With DFT-r2SCAN, we obtain for the (01-15) face of Ni<sub>3</sub>Be<sub>2</sub>Si<sub>2</sub> [R3m, no. 160] (spin-unpolarized) a surface formation energy of 1.70 J m⁻².
With HSE06+D3, we obtain for Sr<sub>2</sub>CoO<sub>2</sub>I<sub>2</sub> [I4/mmm, no. 139] (temperature: 300) (remark: without scattering by spins) a HSE06 BTE lattice thermal conductivity κ<sub>L</sub> in the best-conducting direction at room temperature of 3.60 W/mK, an average isotopically pure lattice thermal conductivity at room temperature (BTE, HSE06) of 2.64 W/mK, a lattice contribution to the a-axis thermal conductivity at room temperature (HSE06 + BTE) of 3.60 W/mK, a b-axis lattice thermal conductivity at room temperature (HSE06, phonon BTE) of 3.60 W/mK and a κ<sub>L</sub>,c (300 K, BTE, HSE06) of 0.72 W/mK.
With r²SCAN+U, we obtain for Mg<sub>3</sub>MnO<sub>4</sub> [Cmmm, no. 65] (temperature: 300) (remark: without scattering by spins) a phonon thermal conductivity κ<sub>ph</sub> in the direction where it is highest, from the Boltzmann equation with r2SCAN+U at room temperature of 22.07 W/mK, a r2SCAN+U BTE mean phonon thermal conductivity at room temperature neglecting phonon-isotope scattering of 20.02 W/mK, a κ<sub>L</sub> along a at room temperature (BTE, r2SCAN+U) of 17.02 W/mK, a b-axis κ<sub>L</sub> at room temperature from the phonon BTE with r2SCAN+U of 19.05 W/mK and a r²SCAN+U Boltzmann transport lattice thermal conductivity κ<sub>lat</sub> along [001] at room temperature of 22.07 W/mK.
With DFT-r2SCAN, we obtain for Ti<sub>7</sub>N<sub>6</sub> [R-3, no. 148] a computed band gap of 0.00 eV.
Calculations on Cu<sub>5</sub>O<sub>2</sub>(PO<sub>4</sub>)<sub>2</sub> [P-1, no. 2] with r²SCAN+U, with HSE06's ε∞ yield a static relative permittivity of 7.8.
Calculations on the (10-12) face of C40 NbSi<sub>2</sub> with DFT-r2SCAN yield a surface formation energy of 2.25 J m⁻².
With DFT-r2SCAN, we obtain for Li<sub>2</sub>Ti<sub>3</sub>Pd<sub>2</sub>AuIn<sub>3</sub> [I-4m2, no. 119] a net magnetic moment μ of 0.00 μ_B/atom.
Calculations on MnGeB<sub>2</sub>O<sub>6</sub> [P312, no. 149] (temperature: 300) with Boltzmann equation in PET-OMat, on a structure that the potential relaxed and DFT didn't yield a direction-averaged lattice thermal conductivity at room temperature from the phonon BTE with a machine-learning interatomic potential of 8.91 W/mK, a maximum directional lattice thermal conductivity κ<sub>lat</sub> at room temperature (BTE with MLIP force constants) of 9.67 W/mK, a Boltzmann-transport lattice thermal conductivity κ<sub>l</sub> along the poorest-conducting direction at room temperature from a machine-learned force field of 7.37 W/mK, an anisotropy factor κ<sub>lat</sub>(max)/κ<sub>lat</sub>(min) at room temperature from the BTE with MLIP force constants of 1.31, an isotopically pure mean κ<sub>L</sub> at room temperature (MLIP, BTE) of 9.05 W/mK and an average phonon broadening relative to mode frequency at room temperature from the BTE with a machine-learning force field of 1.61 %.
Calculations on Al<sub>2</sub>SiO<sub>5</sub> [Cmcm, no. 63] with DFT-r2SCAN yield a formation energy per atom of -3.10 eV atom⁻¹. As measured, Al2SiO5 (sillimanite, Pnma) has a formation enthalpy of -2586.1 kJ/mol (298 K, assessed for consistency with phase equilibria).
Calculations on ScZrPt<sub>2</sub>SnBi [P-4m2, no. 115] with DFT-r2SCAN yield a formation energy per atom of -1.10 eV atom⁻¹.
Calculations on ScRhGe [Pnma, no. 62] with DFT-r2SCAN yield a computed band gap of 0.00 eV.
With DFT-HSE06, we obtain for Cd<sub>2</sub>InAsS<sub>2</sub> [Imm2, no. 44] a computed minimum vertical gap between the valence and conduction bands of 1.25 eV, a computed band gap including spin-orbit coupling of 1.23 eV, a calculated density of 4.98 g/cm3 and an E<sub>hull</sub> (compound itself excluded from the hull) of 34 meV atom⁻¹.